[GGA-PBEsol] Cu3 N12 Zr8 (R-3m, no. 166), (0001) facet: surface energy = 0.77 J/m^2
[r²SCAN] B1 Hf3 N1 (P2_1/m, no. 11), (10-3) facet: surface energy = 2.27 J/m^2
[r²SCAN] WAlC2 (P63/mmc), (10-13) surface: surface energy = 1.89 J/m^2
[r²SCAN] Ga1 Ru3 Sc2 (Cmmm, no. 65), (111) facet: surface energy = 1.94 J/m^2